crystal, case, theory, remark, IR band intensity per simulation cell (electric field along the surface normal) [km/mol]
α-cristobalite SiO2(101) slab bearing 4.9 single silanols (≡Si-OH) per square nanometer of surface, "band of the symmetric C-H stretch of CH3 bonded to N (2 modes per cell) at the reacting site after the step O-H* + Mo(NtBu)2(NMe2)2 → O-Mo(NtBu)2(NMe2)* + HNMe2, supercell cross-section 1.6 nm²", DFT-PBEsol, not checked against measurements; the product may have lower forms, 21
otherwise H-terminated Si(110), "band of the antisymmetric stretch of H bonded to two Si (one mode per cell) at the reacting site after the step Si2H5* → SiH* + SiH4(g) (at two bonded surface atoms (Si-Si2H5 and Si-H)), supercell cross-section 1.3 nm²", DFT-PBEsol, not checked against measurements; the product may have lower forms, 6.2